Computed values

Al(CH3)2Cl2 adsorbed on the Al/Cu-terminated (001) surface of η2-CuAl, indexed with b < c < a / rev-vdW-DF2 (remark: some starts fell apart, so it may be short-lived) / q_Bader(ads): -0.95 e / work function change upon adsorption at one adsorbate per 1.23 nm²: 0.19 eV / wavenumber of the stiffest harmonic adsorbate mode: 3009 1/cm
IrCp(CO)2 adsorbed on Ir(111) precovered with 5.0 O per nm², cell cross-section 1.61 nm^2 / rev-vdW-DF2 (remark: an adsorbate's ring lies on the surface, and has nearly left its metal) / q_Bader(ads): -0.07 e / ΔΦ (after minus before adsorption): -0.50 eV / wavenumber of the stiffest harmonic adsorbate mode: 3087 1/cm
BCl3 adsorbed on bare tetragonal W2N(001), of the β-Mo2N type, coverage 0.68 per nm², intact / r2SCAN+rVV10 (remark: the surface is metastable, as it has a lower form) / total Bader charge summed over the adsorbate atoms, net of nuclear charge: -1.00 e / change in surface work function due to the adsorbate: 0.48 eV
BCl3 adsorbed on bare monoclinic ZrO2(001), coverage 0.93 per nm², intact / r2SCAN+rVV10 (remark: the surface is metastable, as it has a lower form; at best metastable, as a reacted form is lower in r2SCAN+rVV10; a bond of the surface opens) / total Bader charge summed over the adsorbate atoms, net of nuclear charge: 0.07 e / shift in the local vacuum level above the surface upon adsorption: 0.41 eV